Calculated properties

We ran r2SCAN on a Zn atom (bonded to 4 O; 3.12 Å from the defect) at an O vacancy (charge +2; the missing O was bonded to 1 In and 3 Zn; nearest metals In at 2.0 Å, Zn at 2.0 Å, Zn at 2.3 Å, Zn at 3.1 Å and Zn at 3.2 Å) in underdense amorphous InGaZnO<sub>4</sub> of density 4.75 g/cm³ (remark: such values missed their lab check; a learned potential made the glass) and found that its ⁶⁷Zn quadrupole coupling C_Q (eQV_zz/h) is 7.9 MHz and its η<sub>Q</sub> is 0.77.